Calculated properties

compound & space group & case & method & remark & result \\
\hline
rhombohedral PbBi2FeO6 & R3, #146 & R3 order with 100% unlike pairs & r2SCAN meta-GGA & - & volume 15 Å³ per atom \\
cubic Cu4IrTi & F-43m, #216 & -1.2% biaxial strain in the (001) plane & HISS & - & density of states within about 0.2 eV of the Fermi energy 0.628 states/eV per atom; total energy per atom referenced to zero strain 3.923 meV/atom; ⟨σ∥⟩ (tension positive) -4.193 GPa \\
rhombohedral ordered MgS0.25Se0.5Te0.25 & R3m, #160 & - & r2SCAN meta-GGA & - & density ρ 3.193 g/cm3; average nearest-neighbour interatomic distance 2.554 Å; lattice constant a 4.234 Å; lattice constant c 41.68 Å; mean bond length between the Mg site and its 4 nearest neighbours 2.601 Å \\
triclinic CrAlCa2F10 & P-1, #2 & at 6 GPa & GGA-PBEsol & - & calculated bandgap energy 2.1 eV \\
orthorhombic In2Ag3 & Fddd, #70 & - & r2SCAN meta-GGA & - & density of states within about 0.2 eV of the Fermi energy 0.285 states/eV per atom \\
orthorhombic Rh2Ta & Immm, #71 & - & vdW-DF-cx & doubtful: it includes the strain energy of another functional's geometry & formation energy from the elements -0.4 eV per atom \\
tetragonal Ga5CoU & P4/mmm, #123 & +1.5% biaxial strain in the (001) plane & r²SCAN+rVV10+SOC & - & density of states within about 0.2 eV of the Fermi energy 0.643 states/eV per atom; total energy per atom referenced to zero strain 5.183 meV/atom; ⟨σ∥⟩ (tension positive) 3.228 GPa \\
trigonal VCaAsO6 & P312, #149 & - & r2SCAN meta-GGA & - & volume 12 Å³ per atom \\